DFT results

PBEsol run on SrCaCu2Sb2 (P-3m1) (remark: doubtful) finished: density of states within about 0.4 eV of the Fermi level = 0.123 states/eV per atom